Compound; Space group; Case; Method; Result
hexagonal Li2Be2AsSb; #187; -; PET-MAD-S 1.6 (machine-learned potential); "G_VRH 29.00 GPa; polycrystalline Young's modulus (Hill) 72.29 GPa; elastic stiffness constant C11 155.7 GPa; elastic stiffness constant C12 53.14 GPa; elastic stiffness constant C13 9.66 GPa; elastic stiffness constant C33 51.29 GPa"
trigonal CdHgS2; #156; uniaxial strain ε = -2% along [11-20]; DFT-LDA; "strain energy 1.408 meV/atom; uniaxial stress σ (positive in tension) -0.923 GPa"
orthorhombic WMo2VS8; #25; +1.5% (001) biaxial strain; PBE+D3(BJ); mean atomic volume 17.5 Å^3/atom
orthorhombic ZrTa3Ge4; #25; -; DFT-LDA; mean density of states in a window of roughly ±0.2 eV centred on E_F 0.456 states/eV per atom